Q: What does r²SCAN give for a Ga atom (bonded to 4 O; 3.38 Å from the defect) at interstitial H (charge +1; as a hydroxyl; nearest metals In at 2.8 Å, Zn at 2.9 Å, In at 3.0 Å, Zn at 3.0 Å and In at 3.1 Å) in low-density amorphous InGaZnO₄ (5.24 g/cm³) (remark: not checked against measurements; a learned potential made the glass; includes a lasting rearrangement of the glass; without the cell's charged background, about 0.2 eV higher per unit of positive charge; with the core hole its sign may differ)?
A: The Ga 1s binding energy shift in the initial-state approximation, relative to the Ga mean in the pristine film is 0.31 eV and the Ga 1s BE shift (initial state only, same atom, defective minus pristine) is 0.20 eV.